DFT results

1. MnRuSi$_2$ (No. 123): r2SCAN E$_f$ -0.40 eV/atom
2. Ra3PaO6 (R-3): r2SCAN E$_f$ -3.01 eV/atom
3. BaAg$_2$Sn$_3$ (No. 191): r2SCAN E$_f$ -0.29 eV/atom
4. Na$_2$Hf$_2$SnSe$_6$ (No. 12): r²SCAN+rVV10 E$_f$ -1.32 eV/atom
5. Cs$_2$NpO$_2$Se$_2$ (No. 12): r²SCAN+rVV10 E$_f$ -2.16 eV/atom
6. Ba$_4$SnAs$_4$ (No. 137): r²SCAN+rVV10 E$_f$ -1.19 eV/atom
7. RhCuSn4 (I4/mcm): r2SCAN E$_f$ -0.12 eV/atom
8. Cs2Rb3H5 (C2/m): r²SCAN+rVV10 E$_f$ -0.26 eV/atom
9. SrY$_2$Sn$_2$ (No. 127): r2SCAN E$_f$ -0.65 eV/atom
10. MgHf$_2$ZrN (No. 123): r2SCAN E$_f$ -0.74 eV/atom
11. TaNb$_3$Mo (No. 8): r2SCAN E$_f$ -0.04 eV/atom
12. Mg2PdAg5 (Pbam): r2SCAN E$_f$ -0.22 eV/atom